[DFT (PBE)] HfZrTi2O8 [Pm]: shortest center-to-vertex distance in the Hf coordination polyhedron = 1.961 angstrom, maximum first-shell bond length around hafnium = 2.093 angstrom
[DFT (PBEsol)] monoclinic ordered Hf0.25Ti0.75O2 [P2/m, #10]: shortest center-to-vertex distance in the Hf coordination polyhedron = 2.037 angstrom, maximum first-shell bond length around hafnium = 2.084 angstrom